DFT results

| crystal | case | theory | remark | segregation energy from its most stable form, off the lattice sites beside an empty Co site, in bulk CoSi2 (negative if bound) [eV] |
|---|---|---|---|---|
| substitutional Mo on the Co sublattice at the Σ5 (310)/[001] STGB in fluorite CoSi2 | substituting for Co 1.4 Å from the boundary plane, one solute atom per 0.89 nm² | r²SCAN | not checked against measurements; a lower, rearranged form isn't counted | -1.24 |